DFT results

Q: What does RPBE//r²SCAN+rVV10 give for the reaction O-In(NMe2)2* + NH3 → O-In(NH2)(NMe2)* + HNMe2 (co-reactant's ligand exchange; following O-H* + In(NMe2)3 → O-In(NMe2)2* + HNMe2; the grafted In is bonded to one O and one OH of the surface) on (101) face of α-cristobalite (SiO2) bearing 4.9 single silanols (≡Si–OH) per square nanometre (1.63 nm² cell) (remark: r2SCAN+rVV10 missed its lab check on barriers; a barrierless path may exist; a higher saddle may lie on the way; a lower path may exist; the path ends above the lowest product, and the step's own rise may be far lower; the saddle covers only a later part of the step; the starting surface has a lower form)?
A: The overall energy barrier including desorption (largest rise from any state to a subsequent one) is 0.75 eV.